{"formula": "cubic MgPdTe", "sg": "#216", "case": "temperature: 300", "xc": "DFT-PBEsol", "remark": "without scattering by electrons; metallic, and in good metals electrons carry most of the heat; the lattice part leaves out scattering by electrons, so may be too high", "κ_L in the highest-conductivity direction (BTE, PBEsol, 300 K) [W m⁻¹ K⁻¹]": 5.91, "orientation-averaged κ_ph at 300 K with all elements monoisotopic, from PBEsol Boltzmann transport [W m⁻¹ K⁻¹]": 6.02, "κ_L along a at 300 K (PBEsol, phonon BTE) [W m⁻¹ K⁻¹]": 5.91, "PBEsol phonon thermal conductivity in the b direction at 300 K from Boltzmann transport theory [W m⁻¹ K⁻¹]": 5.91, "c-axis lattice thermal conductivity at 300 K (BTE, PBEsol) [W m⁻¹ K⁻¹]": 5.91}